First-principles data

HZO (space group Pc), Al–Y complex (AlHf–YZr), polar orthorhombic phase, Hf and Zr in alternate (001) planes, charge -1, spin 1/2, about C1 symmetry, nucleus: O with 1 Al at 1.93 Å, 1 Hf at 2.37 Å and 1 Y at 2.45 Å, with the most spin
functional: DFT-HSE06
remark: this charge is never the stable one
¹⁷O principal hyperfine coupling constant (smallest in magnitude): 72.9 MHz
¹⁷O HFC principal value Aii (second largest in magnitude): 74.1 MHz
largest-magnitude principal value of the ¹⁷O hyperfine tensor: -294 MHz
A_iso^core(¹⁷O): 105 MHz